[HSE06] α-quartz SiO₂, C_Si–V_O pair, total spin moment of 0 μB in the 0 charge state and 1 μB in the -1 charge state, with a metastable structure in the -1 charge state: mass-weighted displacement ΔQ between the charge states (0/-1) = 5.14 amu^½ Å, largest displacement of an atom between the charge states (0/-1) = 0.59 Å
[r²SCAN] amorphous oxide with a metal composition of In:Ga:Zn = 4:1:1, Ga atom (bonded to 4 O; 3.36 Å from the defect) at an O vacancy holding two H (charge +2; as one H on metal and a hydroxyl; the missing O was bonded to 3 In and 1 Zn; nearest metals In at 2.1 Å, In at 2.3 Å, Zn at 2.3 Å, In at 2.6 Å and Ga at 3.3 Å) (remark: not checked against measurements; a learned potential made the glass; without the cell's charged background, about 0.2 eV higher per unit of positive charge; with the core hole its sign may differ): initial-state Ga 1s binding-energy shift (relative to its element's mean in the defect-free film) = -0.04 eV, initial-state Ga 1s binding-energy shift (relative to the same atom without the defect) = 0.02 eV
[HSE06] m-HfO₂, Si_Hf–Y_Hf pair, charge 0, spin 1/2, about C1 symmetry, nucleus: Hf with 7 O at 2.05 to 2.23 Å, 2.16 Å from the atom with the most spin (remark: a lower, rearranged state exists; the isotropic part lacks core polarization): principal ¹⁷⁷Hf hyperfine value (smallest in size) = -8.92 MHz, principal ¹⁷⁷Hf hyperfine value (middle in size) = -9.13 MHz, principal ¹⁷⁷Hf hyperfine value (largest in size) = -10.4 MHz
[r²SCAN] Ru [P6₃/mmc], fully relaxed (0001)[21̄1̄0] shear deformation (remark: not checked against measurements; approximate; only a few wavevectors were tested): true stress at the first instability (by a soft phonon) = 15.4 GPa, engineering shear strain at the first instability = 9.0 %
[rev-vdW-DF2] gaseous Zr2(C7H17N2O)2(OEt)6 (C7H17N2O has SMILES CN(C)CC([O-])CN(C)C), from the crystal with space group P-1, 2 formula units per primitive cell, hypothetical packing copied from the Ti analogue, an ordered model of a disordered crystal: dipole moment = 0.43 D, mean Zr-O bond length = 2.072 Å, mean Zr-N bond length = 2.542 Å, mean bridged Zr-Zr distance = 3.590 Å
[HISS] C_O-H complex near the a-HfO₂/a-InGaZnO₄ interface, 1.0 angstroms inside the InGaZnO₄ (amorphous) from interface 2 (remark: one site in one model; includes a wider rearrangement of the stack; not checked against measurements): binding energy (positive if bound) relative to a free H atom (charge +3 before and after) = 3.83 eV, binding energy (positive if bound) relative to a free H atom (charge +2 before and after) = 2.92 eV, binding energy (positive if bound) relative to a free H atom (charge +1 before and after) = 3.59 eV
[r2SCAN ΔSCF on r2SCAN+rVV10 geometries] Si(100)-(2×1):F with F–Si–Si–F dimers, surface Si atom (bonded to F and 2 Si, and to C of the adsorbate; 1.4 Å below the adsorbate-free surface's top heavy atom) beside reacted hexafluorobutadiene (split into C4F5 (on Si) and F (on Si)), coverage 0.85 × 10¹⁴ cm⁻² (remark: its lab check passed, but had no case like this; other products may be lower): core-level Si 2p3/2 binding energy (from the vacuum level of the adsorbate-free surface, calibrated to one measured line) = 107.09 eV, core-level Si 2p3/2 binding-energy shift (relative to the substrate's own line) = 1.55 eV, initial-state part of the Si 2p3/2 shift (relative to the substrate's own line) = 0.93 eV, final-state (screening) part of the Si 2p3/2 shift (relative to the substrate's own line) = 0.62 eV
[GGA-PBEsol] clean Ir(111), band of the antisymmetric deformation of CH3 bonded to C (2 modes per cell) at the reacting site before the step Et* + H* → C2H6 (earlier: C2H6 dissociates at a bond to H), 1.0 nm² surface cell (remark: such values missed their lab check in r2SCAN+rVV10): harmonic wavenumber (intensity-weighted mean) = 1346 cm-1
[r²SCAN] amorphous oxide with a metal composition of In:Ga:Zn = 1:4:1, Zn atom (bonded to 5 O; 3.99 Å from the defect) at an O vacancy (charge 0; the missing O was bonded to 3 Ga and 1 Zn; nearest metals Ga at 1.4 Å, Ga at 1.8 Å, Ga at 2.4 Å, Zn at 2.5 Å and Ga at 3.7 Å) (remark: not checked against measurements; a learned potential made the glass; with the core hole its sign may differ): initial-state Zn 1s binding-energy shift (relative to its element's mean in the defect-free film) = -0.49 eV, initial-state Zn 1s binding-energy shift (relative to the same atom without the defect) = -0.08 eV
[GGA-PBEsol] MgO [Fm-3m], Be migration by the interstitial mechanism, path: the lowest for long-range travel, charge +2 (remark: not checked against measurements): migration barrier = 2.15 eV, migration volume (positive if pressure raises the barrier) = 4.9 Å³, slope of the migration barrier with tensile biaxial strain in the (001) plane (minimum over orientations) = -244 meV/%, slope of the migration barrier with tensile biaxial strain in the (001) plane (maximum over orientations) = 23 meV/%, slope of the migration barrier with tensile strain under uniaxial stress along [110] (minimum over orientations) = -185 meV/%, slope of the migration barrier with tensile strain under uniaxial stress along [110] (maximum over orientations) = 11 meV/%
[optB88-vdW on rev-vdW-DF2 geometries] pristine (110) face of NiAl, ordered monolayer of the sulfonic acid C6H6O3S (R-SO3H → RSO3* + ½ H2, R = phenyl), packing density 4.33 molecules/nm², 2 per supercell (remark: this kind of calculation missed its lab check; such changes were mostly too negative; noisy by about 0.05 eV): change in work function on coating = -2.67 eV
[r²SCAN] amorphous Ga2O3, O atom (bonded to 3 Ga; 2.21 Å from the defect) at an O vacancy holding two H (charge +2; as one H on metal and a hydroxyl; the missing O was bonded to 3 Ga; nearest metals Ga at 1.8 Å, Ga at 1.9 Å, Ga at 2.3 Å, Ga at 3.0 Å and Ga at 3.7 Å) (remark: not checked against measurements; a learned potential made the glass; without the cell's charged background, about 0.2 eV higher per unit of positive charge; with the core hole its sign may differ): initial-state O 1s binding-energy shift (relative to its element's mean in the defect-free film) = 0.73 eV, initial-state O 1s binding-energy shift (relative to the same atom without the defect) = 0.27 eV